Simulation summary

O substituting for P in In3AgP2Te2 (#115) was studied in r2SCAN+rVV10 with HSE06 band edges (remark: further charges may be stable), where its unpaired electrons (charge 0) equals 1 and its unpaired electrons (charge -1) equals 0.00.
As on S's site in Mg4P6N12S (I-43m) was studied in r2SCAN with HSE06 band edges, where its unpaired electrons (charge +3) equals 0.00, its unpaired electrons (charge +1) equals 2, its unpaired electrons (charge 0) equals 1 and its unpaired electrons (charge -1) equals 0.00.
Within r2SCAN+rVV10 with HSE06 band edges, a native Se interstitial in ordered Mg0.75Hg0.25Se (#215) is found to have a unpaired electrons (charge +2) of 0.00, a unpaired electrons (charge +1) of 1 and a unpaired electrons (charge 0) of 0.00.
Within r2SCAN with HSE06 band edges, antisite Al on the P sublattice in AlCa3P3 (#62) (4c position, (x, y, z) = (0.04, 0.25, 0.35)) is found to have a unpaired electrons (charge +2) of 0.00, a unpaired electrons (charge +1) of 1, a unpaired electrons (charge 0) of 2 and a unpaired electrons (charge -1) of 1.